First-principles data

Formula; Symmetry; Method; Result
tellurium(IV) oxide; Ima2, orthorhombic; DFT-r2SCAN; "elastic constant (C11) 177 GPa; elastic constant (C12) 2.8 GPa; elastic constant (C13) 15.6 GPa; elastic constant (C22) 84.8 GPa; elastic constant (C23) 6.5 GPa; elastic constant (C33) 42.3 GPa"
La₅GaSe₈; I4̄, tetragonal; r2SCAN+rVV10 and r2SCAN; elastic constant (C16) 3.9 GPa
Sb₅O₆(PO₄); P2₁2₁2₁, orthorhombic; DFT-r2SCAN; "elastic constant (C44) 13.8 GPa; elastic constant (C55) 19.1 GPa; elastic constant (C66) 28.6 GPa"
Ag2HgGeSe2S2; C2; r2SCAN+rVV10 and r2SCAN; elastic constant (C46) 0.0 GPa
lithium vanadium diphosphate; P2₁, monoclinic; r2SCAN+U and HSE06; "elastic constant (C44) 64.6 GPa; elastic constant (C55) 40.0 GPa; elastic constant (C66) 67.4 GPa; elastic constant (C15) -24.5 GPa; elastic constant (C25) -23.3 GPa; elastic constant (C35) -22.5 GPa"
Ba₂Nb₂O₇; Cmc2₁, orthorhombic; DFT-r2SCAN; "elastic constant (C44) 23.2 GPa; elastic constant (C55) 82.3 GPa; elastic constant (C66) 55.6 GPa"
Pb2NbO2(SeO3)2Cl; P21; DFT-r2SCAN; elastic constant (C46) 10.0 GPa
ZnMnSn₂O₆; R3, rhombohedral; r2SCAN+U and HSE06; "elastic constant (C11) 298 GPa; elastic constant (C12) 150 GPa; elastic constant (C13) 97.9 GPa; elastic constant (C33) 209 GPa; elastic constant (C44) 35.2 GPa; elastic constant (C14) 14.8 GPa"